DFT results

BaSrMg$_{2}$Si$_{2}$ (P4mm), ε_[100] = -2.4%, uniaxial by r2SCAN meta-GGA => c 7.806 Å, mass density 3.407 g/cc, mean nearest-neighbor separation 2.966 Å, shortest Si nearest-neighbour distance 2.756 Å, longest center-to-vertex distance in the Si coordination polyhedron 2.830 Å, average strain perpendicular to the loading direction 0.556 %